N(CH3)2 adsorbed on W(110)
functional: rev-vdW-DF2
smallest bond length between N of the adsorbate and W of the surface: 2.21 angstrom
longest C–H bond in the adsorbed species: 1.11 angstrom
carbon–nitrogen bond length in the adsorbate: 1.48 angstrom

NMe3 adsorbed on bare monoclinic WO3(001), coverage 0.92 per nm², intact
functional: r²SCAN+rVV10
shortest N_ads–W_surf bond distance: 2.54 angstrom
largest C-N bond length change upon adsorption: 0.032 angstrom
largest C-H bond length change upon adsorption: -0.011 angstrom